DFT results

At the rev-vdW-DF2 level, an ordered monolayer of the thiol C11H22S (R-SH → RS* + ½ H2, R = undec-10-enyl) on bare TiN(100) (4.48 molecules per nm², 2 per cell) (remark: this kind of calculation missed its lab check) shows a ML thickness (top atom of uncoated substrate to top atom of film, leaving out H) of 13.4 Å.

According to rev-vdW-DF2, an ordered monolayer of the thiol C12H26S (R-SH → RS* + ½ H2, R = dodecyl) on bare Cu(110) (5.58 molecules per nm², 1 per cell) (remark: this kind of calculation missed its lab check; without the metal adatoms that real thiolates bind) has a ML thickness (top atom of uncoated substrate to top atom of film, leaving out H) of 16.4 Å.

At the rev-vdW-DF2 level, an ordered monolayer of the carboxylic acid C7H6O2 (R-COOH → RCOO* + ½ H2, R = phenyl) on bare CoSi2(111), ending in a Si-Co-Si trilayer (areal density 3.28 nm⁻², 2-molecule supercell) (remark: this kind of calculation missed its lab check) shows a ML thickness (top atom of uncoated substrate to top atom of film, leaving out H) of 6.4 Å.

At the rev-vdW-DF2 level, an ordered monolayer of the amine C8H19N (R-NH2 → RNH2*, R = octyl) on bare (111)-oriented nickel surface (areal density 4.81 nm⁻², 1-molecule supercell) (remark: this kind of calculation missed its lab check) shows a ML thickness (top atom of uncoated substrate to top atom of film, leaving out H) of 10.8 Å.

At the rev-vdW-DF2 level, an ordered monolayer of the phosphonic acid C7H9O3P (R-PO(OH)2 → RPO3H* + ½ H2, R = benzyl) on bare (110)-oriented molybdenum surface (areal density 4.09 nm⁻², 2-molecule supercell) (remark: this kind of calculation missed its lab check) shows a ML thickness (top atom of uncoated substrate to top atom of film, leaving out H) of 7.5 Å.

At the rev-vdW-DF2 level, an ordered monolayer of the carboxylic acid C11H5F17O2 (R-COOH → RCOO* + ½ H2, R = 1H,1H,2H,2H-perfluorodecyl) on bare Pt(111) (2.5 molecules per nm², 1 per cell) (remark: this kind of calculation missed its lab check) shows a ML thickness (top atom of uncoated substrate to top atom of film, leaving out H) of 12.1 Å.

According to rev-vdW-DF2, an ordered monolayer of the carboxylic acid C11H5F17O2 (R-COOH → RCOO* + H*, R = 1H,1H,2H,2H-perfluorodecyl, H* on a surface anion) on bare hexagonal La2O3(0001) (2.99 molecules per nm², 2 per cell) (remark: this kind of calculation missed its lab check; includes a rearrangement of the surface) has a ML thickness (top atom of uncoated substrate to top atom of film, leaving out H) of 12.8 Å.

At the rev-vdW-DF2 level, an ordered monolayer of the thiol C6HF5S (R-SH → RS* + H*, R = pentafluorophenyl, H* on a surface anion) on bare rutile TiO2(110) (2.09 molecules per nm², 2 per cell) (remark: this kind of calculation missed its lab check; sensitive to the slab's thickness) shows a ML thickness (top atom of uncoated substrate to top atom of film, leaving out H) of 3.9 Å.